{"compound": "pseudomorphic Mo on Rh(100)", "method": "rev-vdW-DF2", "remark": "the same calculation in r2SCAN+rVV10 missed its lab check on wetting", "energy per atom to add ML 1, referenced to strain-free bulk metal (negative if wetting) [eV]": 0.24, "layer 2 addition energy per atom, relative to the equilibrium bulk metal [eV]": 0.02, "Δγ = (EML/sub − E_sub − N E_bulk)/A [J/m²]": 0.54, "average energy per atom to desorb the whole first monolayer as free atoms [eV]": 6.52, "energy per film atom to move the first monolayer from on top of the substrate to just below its top layer [eV]": -0.94}
{"compound": "AlMe3 adsorbed on amorphous Si2N2O with 1.7 NH2, 3.4 OH and 3.4 NH per nm²", "system": "coverage 0.85 per nm², intact", "method": "rev-vdW-DF2//r²SCAN+rVV10", "remark": "not checked against measurements; one small patch, and a learned potential made the glass; counts from the monomer, though the vapour can be largely dimers; the surface is metastable, as it has a lower form", "E_slab+ads − E_slab − E_ads,free [eV]": -1.23}
{"compound": "diamond cubic silicon", "space_group": "#227", "system": "Ti(i), in its lowest form at each charge", "method": "HSE", "CTL (+2/+1) referenced to the valence band edge, cell volume changed hydrostatically by -1.5% [eV]": 0.109, "CTL (+2/+1) referenced to the valence band edge, cell volume changed hydrostatically by +1.5% [eV]": 0.146, "charge transition level ε(+2/+1) relative to the VBM at -2% biaxial strain in the (001) plane, most favorable defect orientation [eV]": 0.007, "defect level E(+2/+1) − Ev in the most stable orientation, uniaxially stressed along [110] to -1% strain [eV]": 0.048, "defect level E(+2/+1) − Ev in the most stable orientation, uniaxially stressed along [110] to +1% strain [eV]": 0.098}
{"compound": "m-HfO2 (space group P21/c) with substitutional Y at 12.5% and Si at 6.25% of cation sites plus charge-compensating vacancies at 3.12% of O sites", "system": "stress-free, one quasi-random Hf26Y4Si2O62 cell", "method": "r²SCAN", "orientationally averaged static dielectric constant, clamped cell": 16.7, "lowest principal static dielectric constant at constant strain": 14.7, "intermediate principal value of the clamped static dielectric tensor": 17.1, "highest principal static relative permittivity at constant strain": 18.3}
{"compound": "the reaction TaBr* → Ta* + Br* on Si-terminated TaSi2(10-12)", "method": "optB88-vdW//rev-vdW-DF2", "remark": "this method puts whole depositions too far uphill", "ΔE of reaction with adsorbates at infinite separation [eV]": 1.23}
{"compound": "rutile-type TiO2 with 2 substitutional Al on the Ti sublattice and 1 vacancy on the O sublattice per 16-formula-unit cell", "system": "lowest arrangement found, (101) film strained 50% of the way to the lattice of SnO2, space group P1, the ideal rutile cell's axes", "method": "DFT-LDA", "remark": "not checked against measurements; the rutile cell can't hold a distortion that may lower it; for one orientation of the dopants; the cell is polar, so this may be a frozen ferroelectric's response; undoped rutile TiO2 comes out much too soft; includes local shifts around the defects", "ionic polarisation (point-charge model, formal valences) [μC/cm²]": 8.8}
{"compound": "surface reaction AlH3Cl_ads → AlH2Cl_ads + H_ads on single-crystal Ir(111)", "method": "RPBE//rev-vdW-DF2", "remark": "a bond is so stretched that an adsorbate may be little more than its pieces; no saddle was found on the path", "proposed-path barrier height above the adsorbed initial state [eV]": 0.17}
{"compound": "clean TiN(100)", "system": "reaction Si2Cl6 → SiCl3* + SiCl3*, 1.16 nm² cell", "method": "r²SCAN+rVV10", "remark": "this method missed its lab check on barriers; the adsorbed molecule has a nearly broken bond", "ΔE‡ (from the adsorbed state) [eV]": 0.58}
{"compound": "gaseous NMe2", "system": "name: dimethylaminyl radical", "method": "ωB97M-V//ωB97X-D3(BJ)", "N-centred 2p character of the orbital holding the additional electron in the structurally relaxed anion [%]": 74, "H-centred 1s character of the orbital holding the additional electron in the structurally relaxed anion [%]": 22, "r.m.s. radius of the attached electron's orbital in the geometry-optimised anion [Å]": 1.6}
{"compound": "quartz (silicon dioxide)", "space_group": "#154", "system": "Sn(Si)-O(i) pair, charge +1, spin 1/2, about C1 symmetry, nucleus: Si with 4 O at 1.61 to 1.62 Å, 3.67 Å from the atom with the most spin", "method": "r²SCAN on HSE06 geometries", "net unpaired spin inside the atomic Voronoi polyhedron [electrons]": 0.000}
{"compound": "clean (-111) surface of monoclinic ZrO2", "system": "ordered monolayer of the carboxylic acid C3H6O2 (R-COOH → RCOO* + H*, R = ethyl, H* on a surface anion), 4.51 molecules per nm², 2 per cell", "method": "r²SCAN+rVV10 on rev-vdW-DF2 geometries", "remark": "this kind of calculation missed its lab check; such changes were mostly too negative", "change in work function after coating, taken as the vacuum-level step with band bending neglected [eV]": -0.87}
{"compound": "wurtzite AlN with Ca on 25% of the cation sites and Ge on 25% of the cation sites", "system": "stress-free, one quasi-random Al24Ca12Ge12N48 cell", "method": "r²SCAN+rVV10", "√(C33^D/ρ) [km s⁻¹]": 8.40}
{"compound": "a-InGaZnO4 at a low density of 4.75 g/cm³", "system": "O atom (neighbours Ga at 1.83 Å (which has 4 O), Zn at 1.94 Å (4 O), In at 2.08 Å (4 O)), defect-free, quenched sample 4, 1 eV broadening, energy scale calibrated to ZnO's measured peak", "method": "LAK with a full core hole on r²SCAN geometries", "remark": "such values missed their lab check; a learned potential made the glass", "O K-edge XANES onset energy at σ = 0.25 Mb [eV]": 531.80, "O K-edge XAS intensity-weighted average energy (IWAE, 528–548 eV) [eV]": 538.64, "O K-edge XANES peak energy (peak 1 of 4) [eV]": 533.2, "E_peak (O K-edge XAS, 2nd of 4 peaks) [eV]": 535.5, "oxygen K-edge NEXAFS peak position (3rd peak out of 4) [eV]": 538.7, "O K-edge XAS peak position (4th of 4 peaks) [eV]": 544.5}
{"compound": "amorphous In-Zn oxide (In:Zn = 1:5)", "system": "O atom (of a hydroxyl; neighbours Zn at 2.01 Å (which has 4 O), Zn at 2.03 Å (4 O), Zn at 2.10 Å (4 O); H at 0.977 Å; 0.98 Å from the defect) at interstitial H (charge -1; as a hydroxyl; nearest metals In at 2.3 Å, Zn at 2.4 Å, Zn at 2.5 Å, Zn at 2.5 Å and Zn at 2.6 Å)", "method": "HSE06 on r²SCAN geometries", "remark": "such values missed their lab check; a learned potential made the glass; metals trap two of the electrons, and in HSE06 such forms are almost never as stable as charge +1", "nuclear quadrupole coupling constant C_Q of ¹⁷O [MHz]": -5.59, "ηQ": 0.13}
{"compound": "gas-phase reaction In(OH)3 → In(OH)2 + OH", "method": "a collision-limit estimate on ωB97M-V//PBE0-D3(BJ)", "remark": "not checked against measurements", "upper-bound log10 k(p→∞) at 200 °C, with k in s⁻¹": -20.1, "upper-bound log10 k(p→∞) at 300 °C, with k in s⁻¹": -13.4, "upper-bound log10 k(p→∞) at 400 °C, with k in s⁻¹": -8.8}
{"compound": "coherent epitaxial Fe layer on clean TaC(100)", "method": "r²SCAN+rVV10", "lattice mismatch strain with respect to the film's own bcc (100) (positive for a film in tension) [%]": 10.3}
{"compound": "the reaction SiClCH3* → SiCH3* + Cl* on Mo(110)", "method": "harmonic transition-state theory on r²SCAN+rVV10//rev-vdW-DF2", "remark": "the same calculation in rev-vdW-DF2 missed its lab check on barriers; the saddle is mainly another motion than the bond's breaking", "lg(k_fwd/s⁻¹) at 200 °C": 12.2, "lg(k_fwd/s⁻¹) at 300 °C": 12.3, "lg(k_fwd/s⁻¹) at 400 °C": 12.3, "log10(k_rev/s⁻¹) at 300 °C, per site at unit coverages": -3.5}
{"compound": "amorphous Ga2O3 (a-Ga2O3)", "system": "Ga atom (neighbours O at 1.84, 1.89, 1.93, 2.03 and 2.07 Å; nearest metal Ga at 2.91 Å; 5.22 Å from the defect) at an O vacancy (charge +1; the missing O was bonded to 3 Ga; nearest metals Ga at 1.9 Å, Ga at 2.2 Å, Ga at 2.6 Å, Ga at 2.7 Å and Ga at 2.9 Å)", "method": "r²SCAN", "remark": "a learned potential made the glass; this form is never the stable one in HSE06", "s-channel spin population in the atom's projector augmented-wave sphere [electrons]": 0.003, "p-electron spin moment of the atom within its PAW sphere [electrons]": 0.001, "d spin density integrated over the atom's PAW sphere [electrons]": 0.001}
{"compound": "amorphous In-Ga-Zn oxide (In:Ga:Zn = 3:1:1)", "system": "O atom (bonded to 2 In and 1 Ga at 1.84 to 2.23 Å), defect-free, quenched sample 3", "method": "r²SCAN", "remark": "such values missed their lab check; a learned potential made the glass", "nuclear quadrupole coupling constant C_Q of ¹⁷O [MHz]": 5.96, "ηQ": 0.53}
{"compound": "splitting of CH3C(O)2CHC(CH3)O* into co-products CH3C(CH)O* and CH3C(O)O* on the (0001) face of ruthenium", "method": "harmonic transition-state theory on RPBE//rev-vdW-DF2", "lg(k_fwd/s⁻¹) at 200 °C": 12.8, "lg(k_fwd/s⁻¹) at 300 °C": 13.0, "lg(k_fwd/s⁻¹) at 400 °C": 13.1, "log10(k_rev/s⁻¹) at 300 °C, per site at unit coverages": -4.5}
{"compound": "C2H6/monoclinic HfO2(-111) adsorption system, bare surface", "system": "coverage 0.76 per nm², intact", "method": "RPBE-D3//r²SCAN+rVV10", "E_slab+ads − E_slab − E_ads,free [eV]": -0.33}
{"compound": "2H-MoS2", "space_group": "P63/mmc", "system": "Pd on Mo's site", "method": "HSE", "remark": "a less sure level; a lower state may be missing", "emission linewidth at 300 K for electron capture by the 0 charge state [eV]": 0.21}
{"compound": "LaF3 surface with (0001) orientation", "system": "ligand transfer F* + SiHCl(CH3)2 → Cl* + SiHF(CH3)2, which hands Cl to a top La atom (originally bonded to 9 F), 1.33 nm² cell", "method": "transition-state theory on RPBE//r²SCAN+rVV10", "remark": "r2SCAN+rVV10 missed its lab check on barriers", "log10 of the rate of passing over the activation barrier in s⁻¹ per available site, gas reactant at 1 Torr, 150 °C": -14.9, "log10 of the rate of passing over the activation barrier in s⁻¹ per available site, gas reactant at 1 Torr, 250 °C": -12.1, "log10 of the rate of passing over the activation barrier in s⁻¹ per available site, gas reactant at 1 Torr, 350 °C": -10.1}
{"compound": "4H-SiC", "space_group": "P63mc", "system": "Ag on C's site, on the 2b site with 4 Si neighbours at a mean 1.88 Å", "method": "DD-RSH-CAM", "remark": "a further charge may be stable", "highest stable defect charge state [e]": 3, "lowest thermodynamically stable charge state [e]": -1}